DFT results

Formula & Space group & System & Theory & Remark & Specific surface energy [J/m2] \\
\hline
In$_2$ZnAs$_2$Te(13$\bar{3}$) & Cc, #9 & - & r2SCAN & - & 0.5 \\
C$_{12}$H$_8$N$_4$S$_2$(111) & P2$_1$/c, #14 & - & r2SCAN+rVV10 & - & 0.1 \\
potassium neodymium tetraphosphate(011) & P2$_1$, #4 & - & r2SCAN & may be polar & 1.0 \\
Mn$_8$CuAl$_3$B$_8$ (manganese copper aluminum boride) & P2/m, #10 & (001) face & r2SCAN & - & 1.8 \\
Nb$_3$Mn$_3$BeSi$_2$ (niobium manganese beryllium silicide) & P$\bar{6}$2m, #189 & (20$\bar{2}$1) face & r2SCAN & - & 2.4 \\
copper magnesium tin sulfide(101) & Pm, #6 & - & r2SCAN+rVV10 & - & 0.6 \\
chalcopyrite copper aluminium disulphide(110) & - & - & r2SCAN & - & 0.6 \\
BiPa$_2$S$_6$ (bismuth protactinium sulfide) & P$\bar{1}$, #2 & (1$\bar{1}$0) face & r2SCAN+rVV10 & - & 0.6 \\
KFe$_4$N$_4$ (potassium iron nitride) & I4/m, #87 & (120) face & r2SCAN & - & 0.8 \\
hexagonal Cr$_5$Si$_3$(0001) & - & - & r2SCAN & - & 1.9 \\
Co3Mn4SiO13(OH)3 & P1 & (-111) surface & r2SCAN+rVV10 & may be polar & 1.4 \\
MnAl$_3$N$_4$ (manganese aluminum nitride) & Cm, #8 & (010) face & r2SCAN & - & 2.2 \\